{"compound": "ZrN", "space_group": "#194", "method": "WC", "remark": "doubtful", "mean Fermi speed [10⁵ m/s]": 4.727}
{"compound": "MoVN2", "space_group": "#123", "system": "pressurized to 3 GPa", "method": "PBE", "remark": "doubtful", "mean Fermi speed [10⁵ m/s]": 3.903, "largest local magnetic moment (spin contribution) [μ_B]": 0.496}